Relaxed structures from a DFT study of an adatom of Re on free-standing monolayer 2H-MoS2

They can include metastable forms and reference structures, such as a clean host or a free molecule. Learned potentials proposed many of the starting structures, and made any amorphous part.

A slab (Mo36ReS72, net moment 1 μB), relaxed in HSE06:
109
Lattice="18.902 0 0 -9.451 16.3696 0 0 0 19" pbc="T T F"
S 0 2.05 7.635
S 3.2 1.801 7.834
S 15.703 1.801 7.834
S 6.32 1.854 7.801
S 9.451 1.857 7.79
S 12.582 1.853 7.801
S 7.887 4.607 7.845
S 11.016 4.607 7.845
S 14.158 4.58 7.85
S -1.576 9.961 7.843
S 1.577 9.961 7.843
S -3.132 12.69 7.827
S 0 12.687 7.796
S 3.132 12.69 7.827
S -7.696 15.353 7.845
S -4.669 15.436 7.84
S -1.553 15.444 7.769
S 1.553 15.444 7.769
S 4.67 15.436 7.84
S 7.696 15.353 7.844
S -1.601 4.549 7.853
S 1.601 4.548 7.853
S 4.744 4.581 7.85
S 0 7.242 7.857
S -3.161 7.267 7.869
S 3.162 7.267 7.869
S 6.33 7.326 7.9
S 9.451 7.35 7.918
S 12.572 7.326 7.899
S -4.737 9.99 7.894
S 4.737 9.99 7.894
S -6.274 12.706 7.93
S 6.274 12.705 7.93
S 7.926 10.086 7.984
S 10.976 10.086 7.984
S 9.451 12.877 8.142
Mo -0.001 0.062 8.905
Mo 6.37 0.01 9.332
Mo 9.451 0.007 9.317
Mo 12.532 0.009 9.332
Mo -1.548 13.626 9.342
Mo 1.548 13.626 9.342
Mo 3.27 0 9.428
Mo 15.633 0 9.427
Mo 1.608 2.686 9.351
Mo 4.754 2.744 9.374
Mo 14.148 2.744 9.373
Mo 17.294 2.686 9.351
Mo 7.889 2.756 9.356
Mo 11.013 2.756 9.355
Mo 0 5.421 9.399
Mo 3.16 5.449 9.41
Mo 15.742 5.449 9.409
Mo 6.314 5.48 9.413
Mo 9.451 5.491 9.418
Mo 12.588 5.48 9.412
Mo -4.716 8.175 9.437
Mo -1.57 8.156 9.407
Mo 1.57 8.156 9.408
Mo 4.717 8.176 9.438
Mo -3.121 10.89 9.404
Mo 0 10.885 9.376
Mo 3.121 10.89 9.404
Mo -4.642 13.61 9.416
Mo 4.642 13.61 9.416
Mo 7.881 8.226 9.484
Mo 11.021 8.226 9.484
Mo -6.262 10.906 9.486
Mo 6.262 10.905 9.486
Mo 9.451 11.001 9.578
Mo -7.651 13.654 9.618
Mo 7.652 13.654 9.618
S 0 1.54 10.785
S 3.195 1.833 10.928
S 6.34 1.824 10.899
S 9.451 1.818 10.886
S 12.563 1.824 10.898
S 15.707 1.833 10.927
S -1.578 4.484 10.926
S 1.578 4.484 10.927
S 4.744 4.542 10.947
S 7.884 4.545 10.943
S 11.019 4.545 10.943
S 14.159 4.542 10.947
S -1.55 9.98 10.946
S 1.55 9.98 10.946
S -3.059 12.717 10.94
S 0 12.722 10.902
S 3.06 12.717 10.94
Re 9.451 15.446 10.934
S -4.546 15.475 10.919
S -1.529 15.461 10.878
S 1.53 15.461 10.878
S 4.547 15.475 10.919
S 0 7.234 10.954
S -3.134 7.25 10.969
S 3.134 7.25 10.97
S 6.292 7.274 10.992
S 9.451 7.28 11.011
S 12.611 7.274 10.991
S -4.663 9.976 10.991
S 4.663 9.976 10.991
S 7.853 10.032 11.064
S 11.05 10.032 11.063
S -6.1 12.657 11.068
S 6.101 12.658 11.068
S 9.451 12.955 11.157
S -7.236 15.297 11.365
S 7.237 15.296 11.365

A slab (Mo36ReS72, charge +2, net moment 1 μB), relaxed in rev-vdW-DF2:
109
Lattice="19.0201 0 0 -9.5101 16.4719 0 0 0 19" pbc="T T F"
S 0 2.006 7.616
S 6.358 1.866 7.734
S 9.51 1.869 7.721
S 12.662 1.866 7.733
S 0 12.773 7.73
S -1.565 15.545 7.701
S 1.564 15.545 7.701
S 3.212 1.812 7.777
S 15.808 1.813 7.776
S -1.607 4.563 7.799
S 1.607 4.563 7.8
S 4.772 4.601 7.789
S 7.935 4.631 7.776
S 11.085 4.631 7.775
S 14.248 4.601 7.788
S -3.185 7.309 7.806
S 0 7.285 7.798
S 3.185 7.309 7.806
S 6.369 7.364 7.829
S 9.51 7.385 7.844
S 12.651 7.364 7.828
S -1.591 10.029 7.778
S 1.591 10.029 7.778
S -4.778 10.058 7.824
S 4.778 10.058 7.824
S -3.163 12.779 7.76
S 3.162 12.778 7.759
S -7.755 15.458 7.755
S -4.706 15.544 7.771
S 4.706 15.544 7.77
S 7.755 15.458 7.754
S 7.982 10.133 7.902
S 11.038 10.134 7.902
S -6.336 12.8 7.858
S 6.336 12.799 7.858
S 9.51 12.925 8.045
Mo 0 0.018 8.886
Mo 6.407 0.016 9.286
Mo 9.51 0.011 9.27
Mo 12.613 0.016 9.285
Mo 1.618 2.69 9.333
Mo 17.402 2.69 9.332
Mo 4.785 2.753 9.337
Mo 7.939 2.772 9.31
Mo 11.081 2.772 9.31
Mo 14.235 2.754 9.336
Mo 0 10.96 9.329
Mo -1.565 13.719 9.296
Mo 1.565 13.719 9.296
Mo 0 5.45 9.364
Mo 3.18 5.477 9.371
Mo 6.354 5.509 9.367
Mo 9.51 5.52 9.369
Mo 12.666 5.509 9.367
Mo 15.84 5.477 9.37
Mo -1.584 8.21 9.363
Mo 1.584 8.21 9.364
Mo 4.756 8.229 9.391
Mo 14.264 8.229 9.39
Mo 7.932 8.269 9.435
Mo 11.088 8.269 9.435
Mo -6.329 10.982 9.429
Mo -3.154 10.967 9.356
Mo 3.154 10.967 9.356
Mo 6.329 10.982 9.429
Mo -4.692 13.714 9.365
Mo 4.693 13.714 9.364
Mo -6.248 16.465 9.382
Mo 6.248 16.465 9.38
Mo 9.51 11.055 9.521
Mo -7.756 13.773 9.546
Mo 7.756 13.773 9.546
S 0 1.549 10.794
S 3.218 1.838 10.916
S 6.385 1.835 10.881
S 9.51 1.83 10.863
S 12.635 1.835 10.88
S 15.802 1.838 10.915
S -1.589 4.514 10.915
S 1.589 4.515 10.916
S 4.777 4.568 10.928
S 7.935 4.571 10.92
S 11.086 4.57 10.919
S 14.243 4.568 10.927
S -3.16 7.3 10.945
S 0 7.286 10.932
S 3.16 7.3 10.946
S -1.567 10.051 10.919
S 1.567 10.051 10.919
S -3.096 12.806 10.911
S 0 12.809 10.876
S 3.096 12.807 10.91
S -4.578 15.577 10.893
S -1.54 15.561 10.855
S 1.54 15.561 10.854
S 4.579 15.577 10.892
S 6.334 7.315 10.967
S 9.51 7.316 10.985
S 12.686 7.315 10.966
S -4.711 10.05 10.959
S 4.711 10.05 10.96
S 7.909 10.088 11.031
S 11.111 10.087 11.031
S -6.186 12.757 11.014
S 6.186 12.758 11.014
Re 9.51 15.552 11.01
S 9.51 13.055 11.172
S -7.28 15.415 11.384
S 7.28 15.416 11.383

A slab (Mo36ReS72, charge +1), relaxed in rev-vdW-DF2:
109
Lattice="19.0201 0 0 -9.5101 16.4719 0 0 0 19" pbc="T T F"
S 0 2.032 7.623
S -1.561 15.542 7.736
S 1.561 15.542 7.736
S 3.222 1.813 7.802
S 15.798 1.813 7.802
S 6.362 1.867 7.767
S 9.51 1.87 7.756
S 12.658 1.866 7.767
S -1.611 4.567 7.823
S 1.611 4.566 7.824
S 4.776 4.608 7.818
S 7.937 4.637 7.812
S 11.083 4.637 7.811
S 14.245 4.607 7.817
S -3.184 7.311 7.837
S 0 7.284 7.826
S 3.184 7.311 7.838
S -1.589 10.025 7.812
S 1.589 10.025 7.812
S -3.155 12.773 7.796
S 0 12.768 7.765
S 3.155 12.773 7.797
S -7.736 15.451 7.814
S -4.694 15.535 7.807
S 4.693 15.535 7.808
S 7.736 15.451 7.814
S 6.372 7.372 7.867
S 9.51 7.396 7.885
S 12.648 7.372 7.866
S -4.773 10.056 7.863
S 4.773 10.056 7.864
S -6.326 12.795 7.906
S 6.326 12.795 7.907
S 7.983 10.15 7.952
S 11.037 10.15 7.952
S 9.51 12.966 8.125
Mo -0.001 0.035 8.89
Mo 6.413 0.014 9.32
Mo 9.51 0.011 9.304
Mo 12.607 0.014 9.32
Mo 1.618 2.69 9.348
Mo 17.402 2.691 9.348
Mo 7.94 2.775 9.343
Mo 11.08 2.775 9.343
Mo -1.559 13.715 9.331
Mo 1.559 13.715 9.331
Mo 3.293 0.005 9.417
Mo 15.727 0.005 9.417
Mo 4.788 2.76 9.363
Mo 14.232 2.76 9.363
Mo 0 5.448 9.388
Mo 3.181 5.478 9.399
Mo 6.355 5.514 9.401
Mo 9.51 5.526 9.406
Mo 12.665 5.514 9.4
Mo 15.839 5.478 9.398
Mo -4.751 8.227 9.425
Mo -1.582 8.206 9.395
Mo 1.582 8.206 9.396
Mo 4.75 8.227 9.426
Mo -3.146 10.961 9.392
Mo 0 10.955 9.364
Mo 3.145 10.961 9.393
Mo -4.675 13.702 9.408
Mo 4.675 13.702 9.409
Mo 7.931 8.277 9.475
Mo 11.089 8.277 9.475
Mo -6.315 10.977 9.473
Mo 6.315 10.977 9.474
Mo 9.51 11.073 9.571
Mo -7.708 13.762 9.624
Mo 7.707 13.762 9.624
S 0 1.526 10.799
S 3.222 1.846 10.943
S 6.384 1.838 10.909
S 9.51 1.832 10.896
S 12.636 1.839 10.909
S 15.798 1.846 10.942
S -1.588 4.507 10.937
S 1.587 4.507 10.937
S 0 12.803 10.912
S -4.566 15.576 10.932
S -1.536 15.56 10.888
S 1.536 15.56 10.888
S 4.566 15.577 10.933
S 4.776 4.57 10.957
S 7.934 4.574 10.953
S 11.086 4.574 10.952
S 14.244 4.571 10.956
S -3.156 7.295 10.977
S 0 7.277 10.961
S 3.155 7.295 10.978
S 6.332 7.318 11.002
S 9.51 7.322 11.022
S 12.688 7.318 11.001
S -4.699 10.04 10.998
S -1.562 10.043 10.954
S 1.562 10.043 10.954
S 4.699 10.04 10.999
S -3.079 12.799 10.95
S 3.079 12.799 10.951
Re 9.511 15.523 10.973
S 7.906 10.094 11.075
S 11.115 10.094 11.074
S -6.144 12.736 11.074
S 6.144 12.736 11.075
S 9.51 13.057 11.214
S -7.272 15.408 11.377
S 7.272 15.409 11.377

A slab (Mo36ReS72, net moment 1 μB), relaxed in rev-vdW-DF2:
109
Lattice="19.0201 0 0 -9.5101 16.4719 0 0 0 19" pbc="T T F"
S 0 2.075 7.605
S 3.217 1.809 7.813
S 15.803 1.809 7.813
S 6.358 1.863 7.782
S 9.51 1.867 7.773
S 12.662 1.863 7.783
S -1.612 4.582 7.832
S 1.612 4.583 7.832
S 4.773 4.608 7.831
S 7.935 4.634 7.827
S 11.085 4.634 7.827
S 14.247 4.608 7.831
S 0 7.293 7.838
S -1.587 10.027 7.827
S 1.587 10.027 7.827
S -3.154 12.771 7.812
S 0 12.768 7.78
S 3.154 12.771 7.812
S -7.754 15.448 7.826
S 7.754 15.448 7.827
S -4.701 15.53 7.823
S -1.563 15.54 7.752
S 1.563 15.54 7.752
S 4.701 15.53 7.823
S -3.182 7.316 7.851
S 3.182 7.316 7.851
S 6.369 7.371 7.881
S 9.51 7.394 7.9
S 12.652 7.371 7.881
S -4.769 10.056 7.879
S 4.768 10.056 7.879
S -6.319 12.788 7.914
S 6.319 12.789 7.914
S 7.973 10.148 7.966
S 11.047 10.148 7.966
S 9.51 12.956 8.128
Mo 0 0.083 8.9
Mo 6.408 0.01 9.334
Mo 9.51 0.008 9.319
Mo 12.612 0.01 9.334
Mo 1.612 2.706 9.348
Mo 17.408 2.706 9.348
Mo -1.559 13.713 9.346
Mo 1.559 13.713 9.346
Mo 4.781 2.759 9.374
Mo 7.937 2.772 9.357
Mo 11.083 2.772 9.358
Mo 14.239 2.759 9.375
Mo 0 5.46 9.397
Mo 3.18 5.485 9.411
Mo 6.352 5.513 9.414
Mo 9.51 5.524 9.42
Mo 12.668 5.513 9.414
Mo 15.84 5.485 9.411
Mo -4.747 8.228 9.44
Mo -1.58 8.21 9.41
Mo 1.58 8.21 9.41
Mo 4.747 8.228 9.44
Mo -3.142 10.96 9.409
Mo 0 10.955 9.38
Mo 3.142 10.96 9.409
Mo -4.676 13.695 9.423
Mo 4.676 13.695 9.423
Mo -6.227 16.467 9.428
Mo 6.227 16.467 9.428
Mo 7.929 8.276 9.487
Mo 11.091 8.276 9.487
Mo -6.304 10.977 9.491
Mo 6.304 10.977 9.491
Mo 9.51 11.066 9.581
Mo -7.699 13.738 9.63
Mo 7.699 13.738 9.631
S 0 1.558 10.807
S 3.208 1.843 10.947
S 6.376 1.836 10.921
S 9.51 1.83 10.909
S 12.644 1.835 10.921
S 15.812 1.843 10.947
S -1.586 4.513 10.945
S 1.586 4.513 10.945
S 0 12.803 10.927
Re 9.51 15.535 10.94
S -4.577 15.572 10.943
S -1.54 15.558 10.902
S 1.54 15.558 10.902
S 4.577 15.572 10.943
S 4.771 4.568 10.968
S 7.932 4.572 10.965
S 11.088 4.572 10.965
S 14.249 4.568 10.968
S -3.153 7.297 10.992
S 0 7.281 10.976
S 3.153 7.297 10.992
S 6.331 7.318 11.014
S 9.51 7.324 11.033
S 12.689 7.318 11.014
S -4.694 10.039 11.016
S -1.56 10.044 10.97
S 1.56 10.044 10.97
S 4.693 10.039 11.016
S -3.08 12.798 10.965
S 3.08 12.798 10.965
S 7.903 10.093 11.087
S 11.117 10.093 11.087
S -6.14 12.735 11.099
S 6.14 12.735 11.099
S 9.51 13.027 11.183
S -7.285 15.396 11.394
S 7.284 15.395 11.395

A slab (Mo36ReS72, charge -1), relaxed in r2SCAN+rVV10:
109
Lattice="19.0338 0 0 -9.5169 16.4837 0 0 0 19" pbc="T T F"
S 0 2.156 7.578
S 6.354 1.851 7.831
S 9.517 1.857 7.822
S 12.68 1.851 7.831
S -1.617 4.632 7.843
S 1.617 4.632 7.843
S 0 12.789 7.827
S -1.572 15.552 7.807
S 1.572 15.552 7.807
S 3.206 1.798 7.856
S 15.828 1.799 7.856
S 4.774 4.604 7.863
S 7.939 4.622 7.868
S 11.095 4.622 7.868
S 14.26 4.604 7.863
S -3.186 7.338 7.878
S 0 7.334 7.857
S 3.187 7.338 7.878
S 6.37 7.366 7.918
S 9.517 7.383 7.94
S 12.664 7.366 7.918
S -4.772 10.066 7.921
S -1.59 10.054 7.862
S 1.59 10.054 7.862
S 4.772 10.066 7.921
S -3.164 12.788 7.864
S 3.164 12.788 7.864
S -7.804 15.448 7.941
S 7.805 15.448 7.941
S -4.724 15.534 7.881
S 4.725 15.534 7.881
S 7.97 10.136 8.014
S 11.065 10.136 8.014
S -6.331 12.791 7.972
S 6.332 12.791 7.972
S 9.517 12.92 8.176
Mo 0 0.215 8.985
Mo -1.593 2.77 9.345
Mo 1.593 2.77 9.345
Mo 6.4 0.003 9.378
Mo 9.517 0.003 9.361
Mo 12.635 0.003 9.378
Mo 4.772 2.758 9.398
Mo 7.938 2.763 9.391
Mo 11.096 2.763 9.391
Mo 14.263 2.758 9.398
Mo -3.181 5.508 9.423
Mo 0 5.504 9.4
Mo 3.182 5.507 9.423
Mo 6.352 5.507 9.438
Mo 9.517 5.513 9.447
Mo 12.682 5.507 9.438
Mo -1.581 8.233 9.426
Mo 1.582 8.233 9.426
Mo -3.144 10.97 9.44
Mo 0 10.973 9.408
Mo 3.145 10.97 9.44
Mo -1.562 13.724 9.386
Mo 1.563 13.724 9.386
Mo -4.747 8.233 9.463
Mo 4.748 8.233 9.463
Mo 7.932 8.263 9.514
Mo 11.103 8.263 9.514
Mo -6.302 10.97 9.531
Mo 6.303 10.97 9.531
Mo -4.687 13.698 9.468
Mo 4.688 13.698 9.467
Mo -6.249 16.463 9.473
Mo 6.25 16.463 9.472
Mo 9.517 11.035 9.621
Mo -7.718 13.689 9.705
Mo 7.718 13.689 9.705
S 0 1.712 10.827
Re 9.517 15.487 10.831
S 6.365 1.837 10.941
S 9.517 1.828 10.932
S 12.67 1.837 10.941
S 3.174 1.86 10.943
S 15.86 1.86 10.943
S -1.581 4.559 10.944
S 1.582 4.559 10.944
S -1.547 15.569 10.93
S 1.547 15.569 10.93
S 4.762 4.571 10.974
S 7.933 4.568 10.98
S 11.101 4.568 10.98
S 14.272 4.571 10.974
S -3.151 7.31 10.998
S 0 7.308 10.978
S 3.152 7.31 10.998
S 6.328 7.31 11.026
S 9.517 7.313 11.046
S 12.706 7.31 11.026
S -4.69 10.035 11.035
S 4.69 10.035 11.035
S -1.559 10.057 10.985
S 1.56 10.057 10.984
S -3.084 12.804 10.991
S 0 12.814 10.95
S 3.084 12.804 10.99
S -4.601 15.576 10.976
S 4.602 15.576 10.976
S 7.9 10.067 11.11
S 11.134 10.067 11.11
S -6.136 12.718 11.145
S 6.137 12.718 11.145
S 9.517 12.91 11.214
S -7.332 15.389 11.422
S 7.333 15.389 11.422

A slab (Mo36ReS72, charge -1), relaxed in rev-vdW-DF2:
109
Lattice="19.0201 0 0 -9.5101 16.4719 0 0 0 19" pbc="T T F"
S 0 2.159 7.561
S 3.199 1.793 7.842
S 6.347 1.85 7.813
S 12.674 1.85 7.813
S 15.821 1.793 7.842
S 9.51 1.856 7.803
S -1.616 4.629 7.827
S 1.616 4.629 7.826
S 4.769 4.6 7.846
S 14.252 4.6 7.847
S 0 7.33 7.839
S -1.59 10.048 7.845
S 1.59 10.048 7.845
S -3.165 12.779 7.848
S 0 12.78 7.809
S 3.165 12.779 7.848
S -1.572 15.54 7.788
S 1.572 15.54 7.788
S 7.933 4.619 7.85
S 11.087 4.619 7.85
S -3.184 7.334 7.861
S 3.185 7.334 7.861
S 6.365 7.362 7.901
S 9.51 7.379 7.923
S 12.655 7.362 7.901
S -4.771 10.061 7.906
S 4.771 10.061 7.906
S -7.807 15.431 7.928
S 7.807 15.431 7.929
S -4.727 15.521 7.867
S 4.727 15.521 7.867
S 7.964 10.131 8
S 11.056 10.131 8
S -6.332 12.783 7.958
S 6.332 12.783 7.959
S 9.51 12.917 8.171
Mo 0 0.226 8.987
Mo -1.588 2.769 9.343
Mo 1.588 2.769 9.343
Mo 6.394 0.004 9.371
Mo 9.51 0.003 9.353
Mo 12.626 0.004 9.371
Mo 4.766 2.755 9.394
Mo 7.932 2.76 9.385
Mo 11.088 2.76 9.385
Mo 14.254 2.755 9.394
Mo -3.179 5.505 9.419
Mo 0 5.501 9.395
Mo 3.179 5.505 9.418
Mo 6.346 5.503 9.432
Mo 9.51 5.509 9.441
Mo 12.674 5.503 9.432
Mo -1.581 8.228 9.421
Mo 1.581 8.228 9.421
Mo -3.143 10.963 9.436
Mo 0 10.966 9.402
Mo 3.143 10.963 9.436
Mo -1.562 13.714 9.379
Mo 1.562 13.714 9.379
Mo -4.744 8.227 9.458
Mo 4.744 8.227 9.458
Mo 7.925 8.257 9.51
Mo 11.095 8.257 9.51
Mo -6.298 10.963 9.53
Mo 6.298 10.963 9.53
Mo -4.685 13.688 9.466
Mo 4.685 13.688 9.466
Mo -6.252 16.448 9.472
Mo 6.252 16.448 9.472
Mo 9.51 11.026 9.621
Mo -7.709 13.678 9.708
Mo 7.709 13.678 9.708
S 0 1.717 10.847
Re 9.51 15.48 10.85
S 6.359 1.835 10.947
S 9.51 1.825 10.937
S 12.661 1.835 10.947
S -1.546 15.558 10.935
S 1.546 15.558 10.935
S 3.168 1.859 10.952
S 15.852 1.859 10.952
S -1.58 4.558 10.952
S 1.581 4.558 10.952
S 4.758 4.567 10.981
S 7.927 4.563 10.986
S 11.093 4.563 10.986
S 14.262 4.567 10.981
S -3.148 7.306 11.005
S 0 7.305 10.985
S 3.148 7.306 11.005
S 6.322 7.304 11.033
S 12.698 7.304 11.033
S -4.685 10.027 11.044
S 4.685 10.027 11.044
S -1.558 10.05 10.992
S 1.558 10.05 10.992
S -3.08 12.796 10.999
S 0 12.805 10.956
S 3.08 12.796 10.999
S -4.596 15.565 10.984
S 4.596 15.565 10.984
S 9.51 7.306 11.053
S 7.893 10.057 11.121
S 11.127 10.057 11.121
S -6.126 12.707 11.161
S 6.126 12.707 11.161
S 9.51 12.896 11.226
S -7.317 15.374 11.439
S 7.317 15.374 11.439
